DFT results

compound, case, functional, remark, "trap energy ET − EV for the +1/0 transition, with respect to the ZnO valence band [eV]"
O vacancy in the interfacial region between an amorphous Al2O3 film and the ZnO(11-20) substrate, "2.3 Å from interface 2 in a-Al2O3, coordinated by 3 Al", r²SCAN, one site in one model; one charge is only metastable; not converged with the cell's size; the same calculation in HSE06 missed its lab check, 1.83